Calculated properties

Formula, Theory, Remark, Result
insertion reaction Al(CH3)2Cl + SiHCl → Al(SiHCl2)(CH3)2 in the gas phase, ωB97M-V//ωB97X-D3(BJ), -, ΔH of reaction at 298 K -103.2 kJ mol⁻¹; free enthalpy of reaction Δ_rG at 100 °C and 1 bar -46.2 kJ mol⁻¹; free enthalpy of reaction Δ_rG at 200 °C and 1 bar -30.0 kJ mol⁻¹; free enthalpy of reaction Δ_rG at 300 °C and 1 bar -13.7 kJ mol⁻¹; free enthalpy of reaction Δ_rG at 400 °C and 1 bar 2.5 kJ mol⁻¹
the gas-phase protolysis MoO2(OH)Cl + H2O → MoO2(OH)2 + HCl, CCSD(T)//ωB97X-D3(BJ), the same calculation in ωB97M-V missed its lab check on transition metals' reaction enthalpies, ΔH of reaction at 298 K 29.2 kJ mol⁻¹
protolysis reaction TiF4(g) + CH3C(O)OH(g) → Ti(CH3C(O)O)F3(g) + HF(g), CCSD(T)//ωB97X-D3(BJ), the same calculation in ωB97M-V missed its lab check on transition metals' reaction enthalpies, ΔH of reaction at 298 K 10.7 kJ mol⁻¹
the gas-phase ligand exchange PtH2F4 + BH3 → PtH3F3 + BH2F, CCSD(T)//ωB97X-D3(BJ), "not checked against measurements; a species has a lower, rearranged form; strong spin-orbit coupling is left out", ΔH of reaction at 298 K 106.8 kJ mol⁻¹